At the HSE06 (relaxed in HSE06) level, interstitial H in non-crystalline In-Ti oxide of metal ratio In:Ti = 5:1 (155-atom sample no. 2) (remark: a learned potential made the glass; not checked against measurements; the RPA puts such levels lower in energy) shows a (+1/-1) transition level below the conduction band minimum (most stable site for each charge state, hydride only for charge -1) of -0.93 eV and a CTL (+1/-1) depth from the CBM, most stable site at each charge of -0.44 eV.